Calculated properties

r2SCAN+rVV10 run on iridium adatom on nickel (100) (remark: this method missed its lab check on metal adatoms) finished: E_ads (vs. isolated atom, negative = bound) = -6.236 eV
DD-PBE0 on HSE06 geometries run on ZrSiO4 (I41/amd, No. 141), Al dopant on a Si site complexed with a F dopant on an O site, charge -1, spin 1/2, about Cs symmetry, nucleus: O with 1 Si at 1.61 Å and 2 Zr at 2.16 to 2.19 Å, 2.16 Å from the atom with the most spin finished: a_iso(¹⁷O) = 6.45 MHz, electron–nuclear dipolar coupling constant T for ¹⁷O (A∥ = A_iso + 2T) = -2.27 MHz, atomic spin population (Voronoi partitioning) = 0.045 electrons
DFT (r2SCAN) run on a-InGaO (In:Ga = 1:1), O atom (bonded to 2 In and 1 Ga; 3.05 Å from the defect) at an O vacancy (charge 0; the missing O was bonded to 1 In and 2 Ga; nearest metals Ga at 1.4 Å, In at 1.9 Å, Ga at 2.2 Å, In at 3.6 Å and Ga at 3.7 Å) (remark: not checked against measurements; a learned potential made the glass; with the core hole its sign may differ) finished: O 1s BE shift (initial state only) vs. mean O BE of the defect-free film = 0.18 eV, defect-induced initial-state shift in the O 1s binding energy of the same atom = 0.12 eV
r2SCAN-D4/SMD//B3LYP-D4 with no outer waters run on electrode reaction [VOF2(OH)(H2O)]⁻ + H2O + H⁺ + e⁻ ⇄ [VF2(OH)2(H2O)2]⁻ (aqueous) (remark: the same calculation in ωB97M-V/SMD missed its lab check; the method's mean absolute error on like measurements is 0.26 V) finished: E⁰ vs. standard hydrogen electrode = -0.44 V
hybrid DFT (HSE06) run on O vacancy with added 2 F near the interface of SiO2 on Si(001) (model 2), Si side of interface 1, d = 0.8 Å (remark: one site in one model) finished: spin-only total magnetic moment of the supercell, charge state 0 = 0.00 Bohr magnetons
r2SCAN+rVV10//rev-vdW-DF2 run on RuCp2 adsorbed on Ru(10-15) precovered with 11.8 H per nm², in-plane cell area 1.69 nm² (remark: the same calculation in rev-vdW-DF2 missed its lab check on clean surfaces; an adsorbate's ring lies on the surface, and has nearly left its metal; an adsorbed state may be short-lived; it binds differently on the clean surface) finished: ΔE_ads relative to the clean surface (positive = weaker adsorption) = 1.20 eV
r2SCAN+rVV10 run on amorphous AlN, reaction Al-N + CH3OH → Al-OCH3 + H-N of one molecule with one Al-N bond, at one 1.87 Å bond picked as typical, with the attacked Al bonded to 4 N, and the leaving N to 3 Al at angles of 110° and 114° to the bond (remark: a learned potential made the glass) finished: calculated zone-centre energy gap of the cell prior to the molecule's arrival = 2.92 eV
rev-vdW-DF2 run on H abstraction from adsorbed BH2OC(CF3)(CHC(CF3)(O)), giving BHOC(CF3)(CHC(CF3)(O))* + H*, on Ir(211) (remark: the barrier may be far too high, as the path may not begin at the reactant's lowest pose) finished: net QTAIM charge on the adsorbate in the transition state = -0.66 e
HSE06 ΔSCF on r2SCAN+rVV10 geometries run on clean GaN(10-10), O atom (bonded to C, and to Ga of the surface) of intact adsorbed Mo(CO)6, surface coverage 1.01 nm⁻² (remark: its lab check passed, but had no case like this) finished: O 1s BE (vs. E_vac of the adsorbate-free surface, one-point calibration to experiment) = 536.82 eV
LAK on r2SCAN geometries run on a-In–Ga–Zn–O with cation ratio In:Ga:Zn = 3:2:1, O atom (bonded to 3 Ga; 2.68 Å from the defect) at interstitial H (charge -1; as H on metal; nearest metals In at 1.8 Å, Ga at 1.9 Å, Ga at 2.3 Å, In at 2.6 Å and Ga at 3.7 Å) (remark: such values missed their lab check; a learned potential made the glass; usually not the lowest form at this charge; includes a lasting rearrangement of the glass) finished: ¹⁷O quadrupole coupling constant (C_Q) = 5.16 MHz
HISS run on C (Fd-3m, No. 227), substitutional Au atom, spin state with total moment 2 μB for defect charge -1 and 1 μB for defect charge -2 finished: configuration coordinate displacement ΔQ for the -1/-2 transition = 1.27 amu^½ Å, maximum displacement of any atom between the q = -1 and q = -2 geometries = 0.08 Å
LAK on r2SCAN geometries run on a-InZnO (In:Zn = 1:5), O atom (bonded to 4 Zn; 2.91 Å from the defect) at an O vacancy holding one H (charge -1; as H on metal; the missing O was bonded to 1 In and 3 Zn; nearest metals Zn at 1.6 Å, Zn at 1.9 Å, In at 2.1 Å, Zn at 2.5 Å and Zn at 3.1 Å) (remark: such values missed their lab check; a learned potential made the glass; it may ionize in a larger cell; metals trap two of the electrons, and in HSE06 such forms are almost never as stable as charge +1; the sign means little, as η is near 1) finished: ¹⁷O quadrupole coupling constant (C_Q) = -2.22 MHz
RPBE//r2SCAN+rVV10 run on β-Si3N4(0001) with 6.0 NH2 and 6.0 NH per nm², etch step (*N)2(*NH)Ti(NH2) + HCl(g) → (*N)2(*NH)TiCl + NH3(g) (HCl replacing NH2; Ti in place of the reacting Si atom), 1.50 nm² cell (remark: not checked against measurements) finished: E_rxn (non-interacting products minus non-interacting reactants) = -1.33 eV, relative energy of the adsorbed product state (separated reactants = 0) = -0.95 eV, E_des of the gaseous product = -0.39 eV
DFT (r2SCAN) run on ordered Hf0.5Zr0.5O2 (Pc, No. 7), Al dopant on a Hf site complexed with a Sr dopant on a Hf site, polar orthorhombic phase, Hf and Zr in alternate (001) planes, charge -3, atom: O with 1 Al at 1.82 Å, 1 Zr at 2.00 Å and 1 Sr at 2.36 Å, 1.8 Å from the defect finished: net Bader charge on O in the ground state = -1.44 e, defect-induced change in the Bader charge on oxygen = -0.12 e
DFT (r2SCAN) run on a-GaZnO (Ga:Zn = 2:1), Zn atom (bonded to 4 O; 3.91 Å from the defect) at interstitial H (charge +1; as a hydroxyl; nearest metals Zn at 2.4 Å, Ga at 2.4 Å, Ga at 2.6 Å, Zn at 2.6 Å and Ga at 2.8 Å) (remark: not checked against measurements; a learned potential made the glass; includes a lasting rearrangement of the glass; without the cell's charged background, about 0.2 eV higher per unit of positive charge; with the core hole its sign may differ) finished: Zn 1s BE shift (initial state only) vs. mean Zn BE of the defect-free film = -0.13 eV, defect-induced initial-state shift in the Zn 1s binding energy of the same atom = -0.13 eV
DFT (r2SCAN) run on argutite (GeO2), Ge vacancy defect complexed with the H interstitial, charge -3, Cs symmetry, local vibrational mode: the 2nd highest of 2, a bend or wag of H across its bond to O finished: harmonic frequency = 1220 cm-1, harmonic LVM frequency ω after D-for-H substitution at the defect = 940 cm-1, harmonic wavenumber after ¹⁶O → ¹⁸O isotopic substitution of one oxygen atom 0.99 Å from the defect's hydrogen = 1213 cm-1
binary-encounter-Bethe (BEB) theory on G0W0 levels//ωB97X-D3(BJ) run on gaseous IrHF, name: fluorohydridoiridium (remark: not checked against measurements; a ground state's spin is unsure) finished: peak electron-impact TICS = 8.60 Å², E(σ_max) for electron-impact ionization = 80 eV
HSE06 on r2SCAN geometries run on a-In–Ga–Zn–O with cation ratio In:Ga:Zn = 4:1:1, H atom (of a hydroxyl; nearest O at 0.979 and 2.02 Å; its O has Ga at 2.21 Å (which has 5 O), In at 2.22 Å (5 O), In at 2.32 Å (5 O)) at an O vacancy holding two H (charge +2; as one H on metal and a hydroxyl; the missing O was bonded to 3 In; nearest metals In at 2.1 Å, In at 2.1 Å, In at 2.2 Å, In at 3.0 Å and In at 3.5 Å) (remark: such values missed their lab check, which had only other elements; a learned potential made the glass; the structure isn't a minimum in HSE06) finished: electric quadrupole coupling constant C_Q of the ²H nucleus = 0.259 MHz, quadrupolar asymmetry = 0.06
DFT-PBEsol run on a 3-atom Bi cluster on monolayer MoTe2, lowest form found, unreacted with the surface (remark: the same calculation in r2SCAN+rVV10 missed its lab check) finished: cluster binding energy per atom vs. separated adatoms on the surface (positive = bound) = 1.61 eV, energy to remove one atom from the cluster as an isolated adatom = 2.35 eV, per-atom atomisation energy of the adsorbed cluster into gas-phase atoms, leaving the clean slab = 2.07 eV
rev-vdW-DF2 run on adsorbate-free Si(001)-(2x1), band of the rock of GeH2 bonded to Ge (mixed with the rock of GeH2 bonded to two Ge; one mode per cell) at the reacting site after the step Ge2H6(g) → Ge2H5* + H* (at neighbouring atoms of two dimers in one row (bare Si and bare Ge)), in-plane cell area of 2.4 nm² (remark: not checked against measurements; the product may have lower forms) finished: infrared intensity per cell for polarization perpendicular to the surface = 0.0 km/mol
r2SCAN with a full core hole run on a-InGaO (In:Ga = 1:2), O atom (neighbours Ga at 1.86 Å (which has 4 O), Ga at 1.87 Å (3 O), In at 2.27 Å (6 O); 2.2 Å from the defect) at an O vacancy (charge 0; the missing O was bonded to 1 In and 2 Ga; nearest metals Ga at 1.2 Å, In at 2.2 Å, Ga at 2.6 Å, Ga at 2.8 Å and Ga at 3.5 Å) (remark: such values missed their lab check; a learned potential made the glass) finished: chemical shift of the O K absorption edge onset vs. the same atom with the defect absent = -0.14 eV, O K-edge XAS spectral centroid relative to that of the same atom in the absence of the defect = -0.50 eV
PBEsol ΔSCF on r2SCAN+rVV10 geometries run on pristine copper (111) substrate, Co atom (in C6H5CoO; bonded to 6 C, and to 3 Cu of the surface) of the adsorbed product of the step CoCp(CO)2 → Co(C5H5)(CO)* + CO*, surface coverage 1.14 nm⁻² (remark: its lab check passed, but had no case like this; not fully relaxed in its magnetic state; its calibration, in a metal, may not carry over; the product may have lower forms; less sure for a transition metal in a compound) finished: Co 2p3/2 binding energy (referenced to the Fermi level, calibrated to one measured line) = 778.60 eV
r2SCAN+rVV10 run on bare Co(0001), band of the Co-S stretch of S bonded to C and three Co (mixed with the motion of the slab's own bonds; the lower in wavenumber of 2 such; one mode per cell) at the reacting site after the step EtSH → SEt* + H* (EtSH dissociates at a bond to H), 0.8 nm² cell (remark: the product may have lower forms) finished: average interatomic distance in the bonds that stretch = 2.189 Å, Cartesian spring constant between the bonded atoms along the internuclear axis = 6.6 eV/Å², assigned motion's contribution to the vibrational band = 66 %
rev-vdW-DF2//r2SCAN+rVV10 run on Ge(100)-(2×1) surface with every surface dimer terminated by one Br per atom, etch step (*Ge)GeBr3 + F(g) → *Ge• + GeBr3F(g) (F• breaking the last Ge-Ge back bond; once the site has reacted with 2 Br2), surface area of 1.28 nm² per cell (remark: not checked against measurements; includes the strain of a crowded layer) finished: binding energy of the reactant on the surface before reaction (negative if bound) = -1.30 eV
DFT (r2SCAN) run on a-InZnO (In:Zn = 1:2), O atom (bonded to 1 In and 3 Zn; 2.75 Å from the defect) at an O vacancy holding one H (charge -1; as H on metal; the missing O was bonded to 1 In and 3 Zn; nearest metals Zn at 1.9 Å, Zn at 2.1 Å, In at 2.3 Å, Zn at 2.4 Å and Zn at 2.8 Å) (remark: such values missed their lab check; a learned potential made the glass; it may ionize in a larger cell; metals trap two of the electrons, and in HSE06 such forms are almost never as stable as charge +1) finished: ¹⁷O quadrupole coupling constant (C_Q) = 1.82 MHz, quadrupolar asymmetry = 0.53
DFT (r2SCAN) run on amorphous In-Ga oxide (In:Ga = 3:1), Ga atom (neighbours O at 1.87, 1.93, 1.96 and 1.96 Å; H at 1.73 Å; nearest metal Ga at 3.03 Å; 1.72 Å from the defect) at interstitial H (charge -1; as H on metal; nearest metals Ga at 1.7 Å, In at 2.3 Å, Ga at 2.9 Å, Ga at 3.2 Å and In at 3.3 Å) (remark: such values missed their lab check; a learned potential made the glass; usually not the lowest form at this charge) finished: ⁷¹Ga quadrupole coupling C_Q (eQV_zz/h) = 25.0 MHz, quadrupolar asymmetry = 0.24
r2SCAN ΔSCF on r2SCAN+rVV10 geometries run on α-cristobalite SiO2(101) with 4.9 single silanols per nm², Si atom (in Cl2HO3Si; bonded to O and 2 Cl, and to O of the surface) of the adsorbed product of the step O-SiHCl2* + O3 → O-SiCl2(OOOH)* (earlier: SiHCl3 binds at O-H and loses Cl as HCl), coverage 0.61 per nm² (remark: not checked against measurements; the product may have lower forms) finished: shift in silicon 2p3/2 binding energy from that of silicon bonded to H and 3 Cl in SiHCl3 vapour = -0.40 eV, Si 2p3/2 CLS, initial-state component, relative to Si bonded to H and 3 Cl in SiHCl3(g) = 0.15 eV, final-state component of the Si 2p3/2 core-level shift (CLS) vs. Si bonded to H and 3 Cl in gas-phase SiHCl3 = -0.55 eV
HISS run on sapphire (Al2O3), N interstitial, M_tot = 1 μ_B at q = 0, M_tot = 0 μ_B at q = -1, metastable state at q = -1 (remark: such values missed their lab check) finished: Franck–Condon shift d_FC in charge state 0, from the geometry of charge state -1 = 1.72 eV, Huang–Rhys factor on the q = 0 potential energy surface, starting from the q = -1 structure = 24, accepting-mode phonon energy ħΩ for charge state 0, along the 0/-1 configuration coordinate = 66 meV, Franck–Condon shift d_FC in charge state -1, from the geometry of charge state 0 = 1.75 eV, Huang–Rhys factor on the q = -1 potential energy surface, starting from the q = 0 structure = 24, accepting-mode phonon energy ħΩ for charge state -1, along the 0/-1 configuration coordinate = 67 meV
DFT (r2SCAN) run on 4H-SiC, B dopant on a Si site complexed with a Mg dopant on a Si site, 4H polytype, charge 0, C1 symmetry, local vibrational mode: the 3rd highest of 3, mostly of atoms other than the defect's B, in a phonon gap (remark: the ground state's spin is unsure) finished: kinetic energy fraction of the mode localized on a C neighbor at 1.76 Å from the defect B = 0.02
HSE06 on r2SCAN geometries run on amorphous Ga-Zn oxide (Ga:Zn = 1:5), H atom (of a hydroxyl; nearest O at 0.970 and 2.14 Å; its O has Zn at 1.98 Å (which has 4 O), Ga at 2.04 Å (5 O)) at interstitial H (charge -1; as a hydroxyl; nearest metals Zn at 2.4 Å, Zn at 2.4 Å, Zn at 2.5 Å, Ga at 2.6 Å and Zn at 2.8 Å) (remark: such values missed their lab check, which had only other elements; a learned potential made the glass; metals trap two of the electrons, and in HSE06 such forms are almost never as stable as charge +1) finished: electric quadrupole coupling constant C_Q of the ²H nucleus = 0.284 MHz, quadrupolar asymmetry = 0.04
B2GP-PLYP-D3(BJ)//ωB97X-D3(BJ) run on gas-phase dissociation BMe3(NHMe2) → BMe3 + HNMe2 (remark: not checked against measurements) finished: BDE at 0 K = 0.72 eV
ωB97M-V/SMD//B3LYP-D4 run on third intermediate in the aqueous cleavage of the Si-O bond of Si(NH2)2(OH)-OSiH3 (a cluster model of silicon oxynitride) by H2F3⁻, 3 further explicit waters, etchant at 1 mol/L, associative path; at this point: adduct finished: Wiberg bond index of the Si–O bond to the leaving group = 0.60, IAO charge on the central Si atom = 1.86 e, IAO partial charge of the leaving oxygen atom = -1.03 e